Calculated properties

LC-ωPBE-D3(BJ)/SMD//B3LYP-D4 gives the aqueous cleavage of the Si-Si bond of Si(SiH3)2(OH)-SiH3 (a cluster model of silicon) by water (1 further explicit water, in pure water, direct path with no adduct) (remark: this method missed its lab check) a ΔG of the reactant complex vs. separated reactants (25 °C) of 13.1 kJ/mol, a Gibbs energy of the transition state relative to the separated reactants (Si-O forms, Si-Si breaks and H transfer, 25 °C) of 143.9 kJ/mol and a ΔGPC relative to isolated reactants (T = 25 °C) of -59.5 kJ/mol.